First-principles data

bare Mo(110), surface Mo atom (bonded to 10 Mo, and to In of the adsorbate; level with the adsorbate-free surface's top heavy atom; one of 4 alike) beside reacted InMe3 (split into CH3In (on Mo) and 2 × CH3 (on Mo)), coverage 0.89 per nm² | PBEsol ΔSCF on r2SCAN+rVV10 geometries (remark: its lab check passed, but had no case like this; other products may be lower) | Mo 3d5/2 core-level binding energy relative to E_F (calibrated against one experimental peak): 227.57 eV | E_B(Mo 3d5/2) − E_B(substrate Mo 3d5/2): -0.33 eV